Compound	System	Theory	Bader charge of the Al atom (in the top atomic layer) [e]	Bader charge of the Al atom (in the second atomic layer) [e]	Bader charge of the Al atom (in the third atomic layer) [e]	Bader charge of the Al atom (in the fourth atomic layer) [e]	Bader charge of the Al atom (in the sixth atomic layer) [e]
GaAs (110) (clean surface, in-plane strain +3.0%)	neutral Al atom on Ga's site, 1.44 nm² cell	r2SCAN+rVV10	1.91	2.05	2.05	2.07	2.06